When the removal of one surface atom as PF3(g) on initially bare InP(110), after adsorbing 6.1 HF per nm² (1.47 nm² cell) is calculated with rev-vdW-DF2//r2SCAN+rVV10 (remark: not checked against measurements; an upper bound), the ΔE_rem (minimum over sites found, any ligands supplied by the surface) is 1.73 eV.

We ran RPBE//r2SCAN+rVV10 on the removal of one surface atom as Ag(g) on Ag(100) + 9.0 Br/nm² (adsorbed on the bare surface) (surface area of 1.33 nm² per cell) (remark: not checked against measurements; a rebuilt layer, which a real surface needn't reach; an upper bound) and found that its ΔE_rem (minimum over sites found, any ligands supplied by the surface) is 2.94 eV.

We ran r2SCAN+rVV10 on the removal of one surface atom as Ru(g) on initially bare RuAl(110), after adsorbing 4.0 N per nm² (1.00 nm² cell) (remark: not checked against measurements; an upper bound; r2SCAN+rVV10's magnetism here may be an artefact) and found that its ΔE_rem (minimum over sites found, any ligands supplied by the surface) is 8.32 eV.

We ran HSE06//r2SCAN+rVV10 on the removal of one surface atom as AlBr3(g) on initially clean (0001) facet of α-phase Al2O3 with HBr adsorbed to a surface density of 7.3 × 10¹⁴ molecules/cm² (surface area of 1.37 nm² per cell) (remark: not checked against measurements; a rebuilt layer, which a real surface needn't reach; an upper bound) and found that its ΔE_rem (minimum over sites found, any ligands supplied by the surface) is 0.32 eV.

We ran HSE06//r2SCAN+rVV10 on the removal of one surface atom as AlF3(g) on AlN(10-10), with one OH on each top Al and one H on each top N, after replacing 4.3 OH per nm² by F (0.93 nm² cell) (remark: not checked against measurements; an upper bound; the starting surface has a lower form) and found that its ΔE_rem (minimum over sites found, any ligands supplied by the surface) is 6.76 eV.

When the removal of one surface atom as Cu(g) on Cu(110) + 2.8 S/nm² (adsorbed on the bare surface) (surface area of 0.72 nm² per cell) is calculated with r2SCAN+rVV10 (remark: not checked against measurements; an upper bound), the ΔE_rem (minimum over sites found, any ligands supplied by the surface) is 4.53 eV.

When the removal of one surface atom as SiF3(g) on Si(111), with one H on each top Si atom, after adsorbing 3.5 HF per nm² (1.15 nm² cell) is calculated with rev-vdW-DF2//r2SCAN+rVV10 (remark: not checked against measurements; a rebuilt layer, which a real surface needn't reach; an upper bound), the ΔE_rem (minimum over sites found, any ligands supplied by the surface) is 3.25 eV.

When the removal of one surface atom as Ir(g) on Ir(100) + 20.4 H/nm² (adsorbed on the bare surface) (surface area of 1.18 nm² per cell) is calculated with rev-vdW-DF2//r2SCAN+rVV10 (remark: not checked against measurements; an upper bound), the ΔE_rem (minimum over sites found, any ligands supplied by the surface) is 8.85 eV.

When the removal of one surface atom as Ru(g) on Ru(0001) + 5.3 Br/nm² (adsorbed on the bare surface) (surface area of 0.76 nm² per cell) is calculated with rev-vdW-DF2//r2SCAN+rVV10 (remark: not checked against measurements; an upper bound), the ΔE_rem (minimum over sites found, any ligands supplied by the surface) is 8.62 eV.

We ran RPBE//r2SCAN+rVV10 on the removal of one surface atom as SiF4(g) on structurally rearranged NH2- and NH-functionalized amorphous Si3N4 that has adsorbed 5.2 HF molecules per square nanometer (surface area of 1.16 nm² per cell) (remark: not checked against measurements; a rebuilt layer, which a real surface needn't reach; an upper bound; one patch of a glass that a learned potential made) and found that its ΔE_rem (minimum over sites found, any ligands supplied by the surface) is 5.07 eV.

We ran r2SCAN+rVV10 on the removal of one surface atom as H2O(g) on rearranged OH-terminated amorphous SiO2 after adsorption of 4.1 HF/nm² (surface area of 1.45 nm² per cell) (remark: not checked against measurements; a rebuilt layer, which a real surface needn't reach; an upper bound; one patch of a glass that a learned potential made) and found that its ΔE_rem (minimum over sites found, any ligands supplied by the surface) is 0.70 eV.

We ran rev-vdW-DF2//r2SCAN+rVV10 on the removal of one surface atom as TiF4(g) on HF-adsorbed anatase TiO2(101) (7.8 HF/nm², initially bare) (surface area of 1.16 nm² per cell) (remark: not checked against measurements; a rebuilt layer, which a real surface needn't reach; an upper bound) and found that its ΔE_rem (minimum over sites found, any ligands supplied by the surface) is 3.05 eV.